crystal & symmetry & method & remark & enthalpy of mixing ΔH$_{mix}$ from the Fm$\bar{3}$m end members Co$_{2}$MnGa and Co$_{2}$AlGa [meV per atom] \\
\hline
Co$_{8}$MnAl$_{3}$Ga$_{4}$ & Pm$\bar{3}$m, No. 221 & HSEsol & doubtful: it includes the strain energy of another functional's geometry & -17.85 \\